Calculated properties

MACE-MPA-0 (machine-learned potential) predicts that a neutral Hf monovacancy in ordered Hf0.5Zr0.5C (P4/mmm) (32 atoms per supercell, pure elements as reference) has an E_f of 8.18 eV. DFT (PBE) predicts that a neutral native Cu interstitial in Ca-Cu compound CaCu5 (P6/mmm) (36-atom host supercell, Cu-rich regime) has an E_f of 1.13 eV.